Simulation summary

We ran rVV10 on a two-dimensional (2D) nanosheet of Pt3Se10Ti2 (#12) (2 layers thick) (remark: doubtful: the gap is so narrow that the bands may be crossed or inverted) and found that its calculated smallest direct gap is 0.093 eV.
When a (11-20) surface slab of ordered InP0.75As0.25 (roughly 10 Å in thickness, a {110} face of the cubic parent, outermost arsenic substituted with antimony) is calculated with DFT-HSE06, the calculated smallest direct gap is 1.723 eV.
When BaC2 (#15) is calculated with HSEsol, the calculated smallest direct gap is 3.254 eV.
When F7RbTl2 (#65) is calculated with DFT-HSE06, the calculated smallest direct gap is 4.043 eV.
When a (001) film of AgCl (about 8 Å thick) is calculated with DFT-HSE06, the calculated smallest direct gap is 4.181 eV.
When a two-dimensional (2D) nanosheet of GaInSSe (#156) (2 layers thick) is calculated with PBEsol+D3(BJ), the calculated smallest direct gap is 1.233 eV.
We ran DFT-HSE06 on a (110) surface slab of O4TiW (~7 Å thick ({100} of the parent tetragonal lattice), outermost O replaced by Se) and found that its calculated smallest direct gap is 0.701 eV.
We ran DFT-HSE06 on the (11-20) surface of YTlSSe (P63mc) (8.0 Å film) and found that its calculated smallest direct gap is 2.763 eV.
When the anti-K2NiF4-type Br2K4O (100) surface (7.7 Å thick film) is calculated with DFT-r2SCAN, the calculated smallest direct gap is 1.194 eV.
We ran HISS+SOC on the (100) surface of Na2UO4 (Pbam) (5.7 Å film) and found that its calculated smallest direct gap is 4.745 eV.
We ran HSE03 on the As2NiY2 (11-20) surface (#194) (8.1 Å thick film) and found that its calculated smallest direct gap is 0.442 eV.
When ordered In0.2Ga0.8Sb (#44) is calculated with DFT-HSE06, the calculated smallest direct gap is 0.550 eV.
We ran DFT (LDA) on ordered Ga0.2Al0.8N (#71) and found that its calculated smallest direct gap is 3.346 eV.
We ran DFT-r2SCAN on the BrSbSr2 (101) surface (#141) (11.6 Å thick film) and found that its calculated smallest direct gap is 1.618 eV.
When LiCN4H2O (#2) is calculated with rVV10, the calculated smallest direct gap is 4.377 eV.
We ran HSEsol on the (001) surface of MgCu4P2 (P42/mnm) (3.7 Å film) (remark: doubtful) and found that its calculated smallest direct gap is 0.531 eV.